Computed values

formula	system	method	remark	result
polar orthorhombic (Pca21) Hf0.5Zr0.5O2 with Gd on 6.25% of the cation sites and compensating vacancies on 1.56% of the O sites	(001) film at +1% biaxial strain, one quasi-random Hf15Zr15Gd2O63 cell, uniform polarization reversal with oxygen crossing the cation planes, through Pbcm	LDA	not checked against measurements	polarisation switching barrier 143.2 meV per formula unit; energy difference between the reversed and initial states at fixed dopant positions 3.7 meV per formula unit; Ps = ΔP/2 along the c axis 66.4 μC/cm²
polar orthorhombic (Pca21) ZrO2 with Sn on 12.5% of the cation sites	stress-free, one quasi-random Zr28Sn4O64 cell, uniform polarization reversal with oxygen crossing the cation planes, through Pbcm	r2SCAN+rVV10	not checked against measurements	polarisation switching barrier 129.6 meV per formula unit; energy difference between the reversed and initial states at fixed dopant positions 0.3 meV per formula unit; Ps = ΔP/2 along the c axis 71.3 μC/cm²
polar orthorhombic (Pca21) Hf0.5Zr0.5O2 with Al on 3.12% of the cation sites and Ta on 3.12% of the cation sites	stress-free, one quasi-random Hf15Zr15AlTaO64 cell, uniform polarization reversal with the polar and spacer layers swapping roles	PBEsol	not checked against measurements; another path to the same state is lower	polarisation switching barrier 72.4 meV per formula unit
Pca2₁ HfO2	(101) film at +1% biaxial strain, uniform polarization reversal through the tetragonal structure	r2SCAN	not checked against measurements	polarisation switching barrier 78.2 meV per formula unit; Ps = ΔP/2 along the c axis 49.7 μC/cm²
wurtzite-structure AlN with 18.8% cation-site occupancy by hafnium and 6.25% charge-compensating metal-site vacancies	stress-free, one quasi-random Al36Hf9N48 cell, lowest unconstrained path found for polarization reversal in 48 formula units	r2SCAN+rVV10	not checked against measurements	polarisation switching barrier 53.1 meV per formula unit
ZrO2 (Pca2₁) doped with Ce at 3.12% of the cation sublattice	stress-free, one quasi-random Zr31CeO64 cell, lowest unconstrained path found for polarization reversal in 32 formula units	PBEsol	not checked against measurements	polarisation switching barrier 34.7 meV per formula unit
Y-doped wurtzite Al0.67Sc0.33N with Y on 8.33% of cation sites	stress-free, one quasi-random Al28Sc16Y4N48 cell, uniform polarization reversal through the layered hexagonal structure	LDA	not checked against measurements	polarisation switching barrier 52.7 meV per formula unit; energy difference between the reversed and initial states at fixed dopant positions 4.3 meV per formula unit
Sc-doped wurtzite AlN with Sc on 33.3% of cation sites	(0001) film at -1% biaxial strain, one quasi-random Al32Sc16N48 cell, lowest unconstrained path found for polarization reversal in 48 formula units	HSE06 on r2SCAN+rVV10 geometries	not checked against measurements	polarisation switching barrier 62.0 meV per formula unit
La-doped, O-deficient Pca2_1 ZrO2 with La on 6.25% of cation sites and O vacancies on 1.56% (charge-compensating) plus 1.56% (uncompensated) of the O sites	stress-free, one quasi-random Zr30La2O62 cell, uniform polarization reversal with oxygen crossing the cation planes, through Pbcm	PBEsol	not checked against measurements; an electronic state is unsure; a structure wasn't relaxed in its final electronic state; sensitive to the k-mesh or electronic state	polarisation switching barrier 113.8 meV per formula unit; energy difference between the reversed and initial states at fixed dopant positions -0.1 meV per formula unit
polar orthorhombic (Pca21) Hf0.5Zr0.5O2 with Zn on 6.25% of the cation sites and compensating vacancies on 3.12% of the O sites	stress-free, one quasi-random Hf15Zr15Zn2O62 cell, uniform polarization reversal with oxygen crossing the cation planes, through Pbcm	r2SCAN	not checked against measurements	polarisation switching barrier 169.4 meV per formula unit; energy difference between the reversed and initial states at fixed dopant positions 23.5 meV per formula unit; Ps = ΔP/2 along the c axis 70.4 μC/cm²
polar orthorhombic (Pca21) Hf0.5Zr0.5O2 with La on 6.25% of the cation sites and compensating vacancies on 1.56% of the O sites	(001) film at +1% biaxial strain, one quasi-random Hf15Zr15La2O63 cell, lowest unconstrained path found for polarization reversal in 32 formula units	HSE06 on r2SCAN+rVV10 geometries	not checked against measurements	polarisation switching barrier 12.6 meV per formula unit
ZrO2 in the polar orthorhombic Pca2_1 structure with Gd replacing 6.25% and Si replacing 3.12% of the cations, charge-balanced by vacancies on 1.56% of the O sites	stress-free, one quasi-random Zr29Gd2SiO63 cell, lowest unconstrained path found for polarization reversal in 32 formula units	LDA	not checked against measurements; its saddle is one of uniform reversal	polarisation switching barrier 30.1 meV per formula unit